First-principles data

We ran PET-OMat-S (machine-learned potential) on Zr3In2 (space group R-3m) and found that its bulk modulus K is 91 GPa.
We ran HSE06+D3(BJ) on C$_{5}$H$_{8}$BrIN$_{2}$OTe (space group #2) and found that its formation enthalpy is -0.28 eV atom⁻¹.
We ran GGA-PBEsol on In4GaP4As (space group I-4m2) and found that its m$_{e}$* is 0.04 m₀.
When LaCoPtSi2 (space group P4/nmm) (on the lattice of LaIrPtSi2) is calculated with BLYP, the mean density of states in a window of roughly ±0.2 eV centred on E$_{F}$ is 0.556 states/eV per atom, the spin polarisation of the electronic states near the Fermi level is 11.17 % and the maximum spin magnetic moment on a single atom is 0.513 μ_B.